Computed values

Q: What does r2SCAN+rVV10 give for tetragonal Ag3CuI4 in No. 121?
A: The phonon free energy Fph(50 K) is 12 meV atom⁻¹, the phonon free energy Fph(100 K) is 1 meV atom⁻¹, the phonon free energy Fph(200 K) is -37 meV atom⁻¹, the phonon free energy Fph(298 K) is -87 meV atom⁻¹, the phonon free energy Fph(600 K) is -284 meV atom⁻¹ and the phonon free energy Fph(1000 K) is -605 meV atom⁻¹.

Q: What does DFT-r2SCAN give for D019 WIr3?
A: The phonon free energy Fph(50 K) is 28 meV atom⁻¹, the phonon free energy Fph(100 K) is 25 meV atom⁻¹, the phonon free energy Fph(200 K) is 6 meV atom⁻¹, the phonon free energy Fph(298 K) is -24 meV atom⁻¹, the phonon free energy Fph(600 K) is -159 meV atom⁻¹ and the phonon free energy Fph(1000 K) is -397 meV atom⁻¹.

Task: estimate the r2SCAN+U result for cubic Ba4MnSn3O12 in No. 229.
Answer: phonon free energy Fph(50 K) 55 meV atom⁻¹, phonon free energy Fph(100 K) 53 meV atom⁻¹, phonon free energy Fph(200 K) 42 meV atom⁻¹, phonon free energy Fph(298 K) 22 meV atom⁻¹, phonon free energy Fph(600 K) -77 meV atom⁻¹ and phonon free energy Fph(1000 K) -264 meV atom⁻¹

Q: What does DFT-r2SCAN give for trigonal LiPdAlF6 in No. 163?
A: The phonon free energy Fph(50 K) is 61 meV atom⁻¹, the phonon free energy Fph(100 K) is 60 meV atom⁻¹, the phonon free energy Fph(200 K) is 51 meV atom⁻¹, the phonon free energy Fph(298 K) is 34 meV atom⁻¹, the phonon free energy Fph(600 K) is -54 meV atom⁻¹ and the phonon free energy Fph(1000 K) is -227 meV atom⁻¹.

Task: estimate the DFT-r2SCAN result for hexagonal SrZnOSe in No. 186.
Answer: phonon free energy Fph(50 K) 37 meV atom⁻¹, phonon free energy Fph(100 K) 33 meV atom⁻¹, phonon free energy Fph(200 K) 15 meV atom⁻¹, phonon free energy Fph(298 K) -14 meV atom⁻¹, phonon free energy Fph(600 K) -143 meV atom⁻¹ and phonon free energy Fph(1000 K) -373 meV atom⁻¹

Q: What does r2SCAN+rVV10 give for CaIn2P2 in R-3m?
A: The phonon free energy Fph(50 K) is 34 meV atom⁻¹, the phonon free energy Fph(100 K) is 30 meV atom⁻¹, the phonon free energy Fph(200 K) is 11 meV atom⁻¹, the phonon free energy Fph(298 K) is -18 meV atom⁻¹, the phonon free energy Fph(600 K) is -149 meV atom⁻¹ and the phonon free energy Fph(1000 K) is -381 meV atom⁻¹.

Q: What does DFT-r2SCAN give for AuGaS2 in Cc?
A: The phonon free energy Fph(50 K) is 36 meV atom⁻¹, the phonon free energy Fph(100 K) is 31 meV atom⁻¹, the phonon free energy Fph(200 K) is 10 meV atom⁻¹, the phonon free energy Fph(298 K) is -20 meV atom⁻¹, the phonon free energy Fph(600 K) is -155 meV atom⁻¹ and the phonon free energy Fph(1000 K) is -393 meV atom⁻¹.

Q: What does r2SCAN+U give for monoclinic K2FeF5 in No. 12?
A: The phonon free energy Fph(50 K) is 43 meV atom⁻¹, the phonon free energy Fph(100 K) is 40 meV atom⁻¹, the phonon free energy Fph(200 K) is 24 meV atom⁻¹, the phonon free energy Fph(298 K) is -1 meV atom⁻¹, the phonon free energy Fph(600 K) is -118 meV atom⁻¹ and the phonon free energy Fph(1000 K) is -332 meV atom⁻¹.

Q: What does r2SCAN+rVV10 give for hexagonal Ge3Sb2O9 in No. 176?
A: The phonon free energy Fph(50 K) is 70 meV atom⁻¹, the phonon free energy Fph(100 K) is 67 meV atom⁻¹, the phonon free energy Fph(200 K) is 55 meV atom⁻¹, the phonon free energy Fph(298 K) is 36 meV atom⁻¹, the phonon free energy Fph(600 K) is -58 meV atom⁻¹ and the phonon free energy Fph(1000 K) is -238 meV atom⁻¹.

Q: What does r2SCAN+rVV10 give for monoclinic Ca5MnSe6 in No. 12?
A: The phonon free energy Fph(50 K) is 27 meV atom⁻¹, the phonon free energy Fph(100 K) is 23 meV atom⁻¹, the phonon free energy Fph(200 K) is 3 meV atom⁻¹, the phonon free energy Fph(298 K) is -29 meV atom⁻¹, the phonon free energy Fph(600 K) is -169 meV atom⁻¹ and the phonon free energy Fph(1000 K) is -415 meV atom⁻¹.

Q: What does DFT-r2SCAN give for monoclinic CdBeSe2 in No. 8?
A: The phonon free energy Fph(50 K) is 38 meV atom⁻¹, the phonon free energy Fph(100 K) is 34 meV atom⁻¹, the phonon free energy Fph(200 K) is 15 meV atom⁻¹, the phonon free energy Fph(298 K) is -14 meV atom⁻¹, the phonon free energy Fph(600 K) is -144 meV atom⁻¹ and the phonon free energy Fph(1000 K) is -375 meV atom⁻¹.

Q: What does DFT-r2SCAN give for alpha-boron suboxide?
A: The phonon free energy Fph(50 K) is 139 meV atom⁻¹, the phonon free energy Fph(100 K) is 139 meV atom⁻¹, the phonon free energy Fph(200 K) is 138 meV atom⁻¹, the phonon free energy Fph(298 K) is 135 meV atom⁻¹, the phonon free energy Fph(600 K) is 103 meV atom⁻¹ and the phonon free energy Fph(1000 K) is 16 meV atom⁻¹.

Q: What does r2SCAN+U give for ilmenite-type manganese metastannate?
A: The phonon free energy Fph(50 K) is 63 meV atom⁻¹, the phonon free energy Fph(100 K) is 62 meV atom⁻¹, the phonon free energy Fph(200 K) is 53 meV atom⁻¹, the phonon free energy Fph(298 K) is 36 meV atom⁻¹, the phonon free energy Fph(600 K) is -52 meV atom⁻¹ and the phonon free energy Fph(1000 K) is -224 meV atom⁻¹.

Task: estimate the r2SCAN+U result for Ag3FeV2O8 in C2/c.
Answer: phonon free energy Fph(50 K) 59 meV atom⁻¹, phonon free energy Fph(100 K) 56 meV atom⁻¹, phonon free energy Fph(200 K) 41 meV atom⁻¹, phonon free energy Fph(298 K) 18 meV atom⁻¹, phonon free energy Fph(600 K) -89 meV atom⁻¹ and phonon free energy Fph(1000 K) -287 meV atom⁻¹

Task: estimate the r2SCAN+rVV10 result for orthorhombic Cs2Zn3S4 in No. 72.
Answer: phonon free energy Fph(50 K) 30 meV atom⁻¹, phonon free energy Fph(100 K) 25 meV atom⁻¹, phonon free energy Fph(200 K) 2 meV atom⁻¹, phonon free energy Fph(298 K) -30 meV atom⁻¹, phonon free energy Fph(600 K) -174 meV atom⁻¹ and phonon free energy Fph(1000 K) -423 meV atom⁻¹

Q: What does DFT-r2SCAN give for tetragonal strontium hexafluoroarsenate (Sr(AsF6)2) in No. 122?
A: The phonon free energy Fph(50 K) is 60 meV atom⁻¹, the phonon free energy Fph(100 K) is 56 meV atom⁻¹, the phonon free energy Fph(200 K) is 40 meV atom⁻¹, the phonon free energy Fph(298 K) is 16 meV atom⁻¹, the phonon free energy Fph(600 K) is -93 meV atom⁻¹ and the phonon free energy Fph(1000 K) is -294 meV atom⁻¹.

Q: What does r2SCAN+rVV10 give for hexagonal magnesium telluride (MgTe) in No. 176?
A: The phonon free energy Fph(50 K) is 27 meV atom⁻¹, the phonon free energy Fph(100 K) is 21 meV atom⁻¹, the phonon free energy Fph(200 K) is -4 meV atom⁻¹, the phonon free energy Fph(298 K) is -40 meV atom⁻¹, the phonon free energy Fph(600 K) is -192 meV atom⁻¹ and the phonon free energy Fph(1000 K) is -453 meV atom⁻¹.

Q: What does DFT-r2SCAN give for orthorhombic TlMoO2(PO4) in No. 70?
A: The phonon free energy Fph(50 K) is 78 meV atom⁻¹, the phonon free energy Fph(100 K) is 75 meV atom⁻¹, the phonon free energy Fph(200 K) is 61 meV atom⁻¹, the phonon free energy Fph(298 K) is 41 meV atom⁻¹, the phonon free energy Fph(600 K) is -56 meV atom⁻¹ and the phonon free energy Fph(1000 K) is -237 meV atom⁻¹.

Task: estimate the DFT-r2SCAN result for orthorhombic KNd2CuS4 in No. 63.
Answer: phonon free energy Fph(50 K) 30 meV atom⁻¹, phonon free energy Fph(100 K) 26 meV atom⁻¹, phonon free energy Fph(200 K) 6 meV atom⁻¹, phonon free energy Fph(298 K) -24 meV atom⁻¹, phonon free energy Fph(600 K) -161 meV atom⁻¹ and phonon free energy Fph(1000 K) -402 meV atom⁻¹

Q: What does r2SCAN+rVV10 give for tetragonal CdIn4Br6 in No. 128?
A: The phonon free energy Fph(50 K) is 11 meV atom⁻¹, the phonon free energy Fph(100 K) is 0.0 meV atom⁻¹, the phonon free energy Fph(200 K) is -39 meV atom⁻¹, the phonon free energy Fph(298 K) is -89 meV atom⁻¹, the phonon free energy Fph(600 K) is -289 meV atom⁻¹ and the phonon free energy Fph(1000 K) is -614 meV atom⁻¹.

Q: What does DFT-r2SCAN give for orthorhombic CaY2O4 in No. 63?
A: The phonon free energy Fph(50 K) is 56 meV atom⁻¹, the phonon free energy Fph(100 K) is 54 meV atom⁻¹, the phonon free energy Fph(200 K) is 44 meV atom⁻¹, the phonon free energy Fph(298 K) is 26 meV atom⁻¹, the phonon free energy Fph(600 K) is -68 meV atom⁻¹ and the phonon free energy Fph(1000 K) is -249 meV atom⁻¹.

Task: estimate the r2SCAN+U result for triclinic Y5Co2O12 in No. 1.
Answer: phonon free energy Fph(50 K) 67 meV atom⁻¹, phonon free energy Fph(100 K) 66 meV atom⁻¹, phonon free energy Fph(200 K) 59 meV atom⁻¹, phonon free energy Fph(298 K) 45 meV atom⁻¹, phonon free energy Fph(600 K) -36 meV atom⁻¹ and phonon free energy Fph(1000 K) -197 meV atom⁻¹

Q: What does DFT-r2SCAN give for trigonal TlPt2Se3 in No. 164?
A: The phonon free energy Fph(50 K) is 24 meV atom⁻¹, the phonon free energy Fph(100 K) is 18 meV atom⁻¹, the phonon free energy Fph(200 K) is -8 meV atom⁻¹, the phonon free energy Fph(298 K) is -45 meV atom⁻¹, the phonon free energy Fph(600 K) is -201 meV atom⁻¹ and the phonon free energy Fph(1000 K) is -468 meV atom⁻¹.

Task: estimate the r2SCAN+rVV10 result for monoclinic LiB2N2H11 in No. 14.
Answer: phonon free energy Fph(50 K) 228 meV atom⁻¹, phonon free energy Fph(100 K) 227 meV atom⁻¹, phonon free energy Fph(200 K) 223 meV atom⁻¹, phonon free energy Fph(298 K) 215 meV atom⁻¹, phonon free energy Fph(600 K) 172 meV atom⁻¹ and phonon free energy Fph(1000 K) 81 meV atom⁻¹